First-principles data

Within r²SCAN with half a core hole, an O atom (neighbours Ga at 1.93 Å (which has 5 O), Zn at 2.04 Å (4 O), In at 2.19 Å (6 O), In at 2.22 Å (6 O)) in amorphous phase of InGaZnO4 (270 K/ps quench) (quenched structure 4, no defects, broadening of 1 eV, energy axis shifted so the ZnO peak matches experiment) (remark: such values missed their lab check; a learned potential made the glass) is found to have an onset of the O K-edge absorption (where the cross-section reaches 0.25 Mb) of 532.08 eV, a centroid of the O K-edge absorption (over 528 to 548 eV) of 538.68 eV, a peak energy of the O K-edge absorption (1st of 2 peaks) of 534.3 eV and a peak energy of the O K-edge absorption (2nd of 2 peaks) of 539.7 eV.
Within optB88-vdW//rev-vdW-DF2, the step in which adsorbed CH3C(CH)CHC(CH2)CH3 and adsorbed O react to give adsorbed CH3C(C)CHC(CH2)CH3 and adsorbed OH on Ru(0001) (remark: not checked against measurements) is found to have a reaction energy (each species adsorbed separately) of 0.30 eV.